With DD-PBE0 on HSE06 geometries, we obtain for substitutional Ir on the Al site (IrAl) in AlN (charge +1, spin 1/2, about C1 symmetry, nucleus: Al with 4 N at 1.87 to 1.88 Å, 3.25 Å from the atom with the most spin) a net spin on the atom (in its Voronoi cell) of 0.016 electrons. Calculations on Ni diffusion by exchange with a vacancy in RhAl (space group Pm-3m, cubic) (replacing rhodium, with a rhodium-site vacancy as its partner) with r2SCAN meta-GGA (remark: not checked against measurements) yield a solute-vacancy binding energy (positive if they attract) of 0.13 eV. With r2SCAN ΔSCF, we obtain for a Zr atom (bonded to 1 H at 2.05 Å and 6 O at 2.13 to 2.40 Å; bonded to the added H; 2.5 Å into the orthorhombic Hf0.5Zr0.5O2 from the electrode's outer plane that the polarization points towards) at interstitial H (1.8 Å into the orthorhombic Hf0.5Zr0.5O2 from the electrode's outer plane that the polarization points towards) in a stack of TiN(111)/orthorhombic Hf0.5Zr0.5O2/TiN(111) stack (remark: atoms' shifts narrowly missed their lab check; one small model of the interface; the stack's own moments are left out; without the defect, a final state screened by an electron from the metal, up to 1 eV under the poorly screened one; a final state screened by an electron from the metal, up to 1 eV under the poorly screened one) a core-level Zr 3d binding-energy shift (relative to the same atom without the defect) of 0.39 eV. Calculations on the gas-phase dissociative electron attachment e⁻ + Co(CO)2(NO)(NMe3) → Co(CO)2(NMe3)⁻ + NO with B2GP-PLYP-D3(BJ)//ωB97X-D3(BJ) (remark: not checked against measurements; the double hybrid and the other functionals disagree) yield a thermochemical threshold energy at 0 K of -1.59 eV. Calculations on interstitial H in Al4Sb3As (space group P-43m) (an ordered alloy) with r2SCAN+rVV10 with HSE06 band edges (remark: a lower state may be missing; unreliable, as a larger cell changes the relaxation energy greatly) yield a relaxation energy (hole capture at charge 0) of 0.27 eV and a mean phonon energy (hole capture at charge 0) of 140 meV. Calculations on an In atom (bonded to 6 O; 2.80 Å from the defect) at interstitial H (charge +1; as a hydroxyl; nearest metals Ga at 2.4 Å, In at 2.6 Å, In at 2.7 Å, In at 2.8 Å and In at 3.1 Å) in a-In-Ga-O (cation ratio In:Ga = 3:1) with HSE06 on r2SCAN geometries (remark: such values missed their lab check, which had only other elements; a learned potential made the glass) yield a quadrupole coupling C_Q of ¹¹⁵In of -252 MHz. With DD-PBE0, we obtain for the N_O defect in a-Ga-Zn-O (Ga/Zn = 1/2) (avg. over sites) (remark: a learned potential made the glass; not checked against measurements, and a related check on crystals missed) a reaction energy of filling the O vacancy (negative if favourable) (from ½N2, charge 0 when empty and -1 when filled, Fermi level at the conduction band minimum) of -0.61 eV and a reaction energy of filling the O vacancy (negative if favourable) (from ½N2, charge +2 when empty and -1 when filled, Fermi level at the conduction band minimum) of -2.57 eV. With LAK on r2SCAN geometries, we obtain for an O atom (bonded to 1 In and 2 Zn; 3.32 Å from the defect) at an O vacancy (charge +2; the missing O was bonded to 4 Zn; nearest metals Zn at 2.3 Å, Zn at 2.4 Å, Zn at 2.4 Å, Zn at 3.3 Å and Zn at 3.4 Å) in amorphous InGaZnO4 (remark: such values missed their lab check; a learned potential made the glass; the sign means little, as η is near 1) a quadrupole coupling C_Q of ¹⁷O of 3.78 MHz. Calculations on a pair made of a substitutional Sn dopant and a F interstitial defect (Sn_{Si}–F_{i}) in Si (overall spin moment 0 μB when the defect charge is +1, 1 μB when it is 0, metastable arrangement when it is +1) with HSE06 hybrid DFT (remark: it has rearranged away from the named sites; one charge is never the lowest (negative U); the pair isn't bound at some charges; from an extrapolated curve; such barriers missed their lab check, and real ones can be far lower) yield a classical capture barrier from the configuration-coordinate curves (electron capture at charge +1) of 0.02 eV, a Marcus capture barrier (electron capture at charge +1) of 0.00 eV and a Marcus capture barrier (hole capture at charge 0) of 1.69 eV. Calculations on W-substituted cubic SrTiO3 (Pm-3m) ([W] = 2.1×10²¹ cm⁻³, 12.5% of Ti sites) (neutral dopants in a periodic supercell, undoped r2SCAN lattice parameters, without SOC) with HSE06 on r2SCAN geometries (remark: not checked against measurements) yield a Fermi level above the conduction band edge (undoped host with as many electrons in rigid bands) of 0.378 eV and a density of states at the Fermi level (undoped host with as many electrons in rigid bands) of 1.6e+22 per eV per cm³. With r2SCAN-D4//ωB97X-D3(BJ), we obtain for the gas-phase abstraction Ta(CH3)3Cl2 + Cl → Ta(CH2)(CH3)2Cl2 + HCl (remark: the same calculation in ωB97M-V missed its lab check on activation energies; the saddle lies below the separated products) an activation enthalpy at 298 K (from separated reactants, doublet path) of -54.1 kJ/mol. Calculations on a Zn atom (bonded to 5 O; to 4 O without the defect; 2.74 Å from the defect) at an O vacancy (charge +2; the missing O was bonded to 4 Zn; nearest metals Zn at 2.3 Å, Zn at 2.5 Å, Zn at 2.7 Å, Zn at 2.7 Å and Ga at 3.3 Å) in amorphous Ga-Zn oxide (Ga:Zn = 1:1) with r2SCAN meta-GGA (remark: not checked against measurements; a learned potential made the glass; without the cell's charged background, about 0.2 eV higher per unit of positive charge; with the core hole its sign may differ) yield an initial-state Zn 1s binding-energy shift (relative to its element's mean in the defect-free film) of 0.61 eV and an initial-state Zn 1s binding-energy shift (relative to the same atom without the defect) of 0.40 eV. With HSE06//r2SCAN+rVV10, we obtain for the removal of one surface atom as H2O(g) on (001) surface of anatase TiO2, initially clean, following adsorption of 3.1 HBr nm⁻² (surface area of 1.28 nm² per cell) (remark: not checked against measurements; a rebuilt layer, which a real surface needn't reach; an upper bound; the starting surface has a lower form) a removal energy (at the easiest site found, with any ligands taken from the surface) of 0.86 eV. Calculations on Sn_Ga defect near the interface between amorphous Al2O3 and the amorphous InGa3Zn2O8 beneath it (4.3 Å from interface 1 in a-InGa3Zn2O8, coordinated by 4 O) with TASK (remark: one site in one model; shallow levels aren't counted; includes a wider rearrangement of the stack) yield a stable charge across the gap of amorphous InGa3Zn2O8 of 1 e. With ωB97M-V//ωB97X-D3(BJ), we obtain for the gas-phase dissociation Te(NH2)(OtBu)⁻ → Te(OtBu)⁻ + NH2 (remark: not checked against measurements) a dissociation energy at 0 K of 1.21 eV. With LAK on r2SCAN geometries, we obtain for an O atom (bonded to 4 In; 2.79 Å from the defect) at an O vacancy (charge 0; the missing O was bonded to 4 In; nearest metals In at 1.7 Å, In at 2.0 Å, In at 2.3 Å, In at 2.7 Å and In at 3.4 Å) in amorphous In2O3 (remark: such values missed their lab check; a learned potential made the glass) a quadrupole coupling C_Q of ¹⁷O of -1.09 MHz. Calculations on an O atom (bonded to 1 In and 2 Ga; 2.94 Å from the defect) at an O vacancy holding one H (charge -1; as H on metal; the missing O was bonded to 2 Ga and 1 Zn; nearest metals Ga at 1.4 Å, Ga at 2.1 Å, Zn at 2.6 Å, Ga at 2.9 Å and Ga at 3.1 Å) in amorphous InGaZnO_x (In/Ga/Zn molar ratio 1/2/1) with HSE06 on r2SCAN geometries (remark: such values missed their lab check; a learned potential made the glass; it may ionize in a larger cell; metals trap two of the electrons, and in HSE06 such forms are almost never as stable as charge +1) yield a quadrupole coupling C_Q of ¹⁷O of 5.90 MHz. Calculations on the recoil ejection of WCl from the surface of tungsten (110) (clean starting surface, added chlorine coverage 10.6 nm⁻²) (10.86 eV of recoil energy imparted along the outward normal to the entire WCl moiety, attached via 10 W–W bonds with its W lying 2.38 Å beneath the topmost atom, 0.85 nm² simulation cell, 0 K, single run) with r2SCAN molecular dynamics yield a kinetic energy of the WCl along the normal (at 16.95 fs) of 9.88 eV, a kinetic energy of the WCl along the normal (at 35.48 fs) of 8.35 eV, a kinetic energy of the WCl along the normal (at 55.93 fs) of 6.24 eV, a kinetic energy of the WCl along the normal (at 77.99 fs) of 4.29 eV, a kinetic energy of the WCl along the normal (at 106 fs) of 2.89 eV and a kinetic energy of the WCl along the normal (at 141.72 fs) of 1.80 eV. Calculations on the recoil ejection of AlF from the surface of initially bare α-Al2O3(0001), then modified (O replaced by 2 F: 0.7 per nm²) (kick along the outward normal to the group AlF as a whole, which has 2 Al-O and 1 Al-F bonds to the surface and whose Al lies 1.63 Å below the highest atom, 1.37 nm² cell at 0 K) with r2SCAN molecular dynamics (remark: not checked against measurements) yield an outward kinetic energy left to the AlF once it has escaped (estimated after a recoil of 15.34 eV) of 0.83 eV. Calculations on an O atom (neighbours In at 2.07 Å (which has 4 O), In at 2.14 Å (5 O), In at 2.17 Å (5 O); 2.42 Å from the defect) at an O vacancy (charge 0; the missing O was bonded to 4 In; nearest metals In at 1.8 Å, In at 2.0 Å, In at 2.4 Å, In at 2.7 Å and In at 3.9 Å) in amorphous InGaZnO_x (In/Ga/Zn molar ratio 10/1/1) with LAK on r2SCAN geometries (remark: such values missed their lab check; a learned potential made the glass) yield a quadrupole coupling C_Q of ¹⁷O of 5.55 MHz and a field-gradient asymmetry η of 0.61. With r2SCAN with a full core hole, we obtain for an O atom (neighbours Ga at 1.79 Å (which has 4 O), Ga at 1.82 Å (4 O); 3.7 Å from the defect) at an O vacancy (charge +2; the missing O was bonded to 4 Ga; nearest metals Ga at 2.2 Å, Ga at 2.2 Å, Ga at 2.5 Å, Ga at 2.7 Å and Ga at 3.5 Å) in a-In-Ga-O (cation ratio In:Ga = 1:5) (smeared by 1 eV, energy axis anchored to the peak position measured for ZnO) (remark: such values missed their lab check; a learned potential made the glass) an onset of the O K-edge absorption (where the cross-section reaches 0.25 Mb) of 531.67 eV, a centroid of the O K-edge absorption (over 528 to 548 eV) of 538.37 eV, a peak energy of the O K-edge absorption (1st of 4 peaks) of 534.9 eV, a peak energy of the O K-edge absorption (2nd of 4 peaks) of 538.8 eV, a peak energy of the O K-edge absorption (3rd of 4 peaks) of 543.1 eV and a peak energy of the O K-edge absorption (4th of 4 peaks) of 546.6 eV. With HSE06-D3(BJ)//r2SCAN+rVV10, we obtain for the reaction Mg(acnac)* + F* → Mg vacancy + MgF(acnac)(g) (acnac = 4-iminopent-2-en-2-olate) at a top Mg atom (originally bonded to 5 F) on MgF2 (110) (surface area of 1.58 nm² per cell) (remark: not checked against measurements) a desorption energy of the etch product of 5.53 eV. Calculations on a Mo atom (bonded to 5 Cl, and to Al of the surface) of intact adsorbed MoCl5 on bare Al(111) (coverage 0.91 per nm²) with r2SCAN ΔSCF on r2SCAN+rVV10 geometries (remark: its lab check passed, but had no case like this; may be in another magnetic state; its calibration, in a metal, may not carry over; less sure for a transition metal in a compound) yield a core-level Mo 3d5/2 binding energy (from the Fermi level, calibrated to one measured line) of 227.32 eV. With PBEsol on rescaled r2SCAN geometries, we obtain for an excess chlorine atom in a-Ru80P20 (in one cell, highest saddle point of the easiest endless diffusion path, with Ru neighbours at 2.25, 2.27, 2.29 and 2.37 Å, ZPE neglected) (remark: not checked against measurements; for H in metallic glasses such barriers are mostly above the measured ones; a learned potential made the glass) an activation energy of permeation (per atom, from Cl2 gas) of 3.38 eV.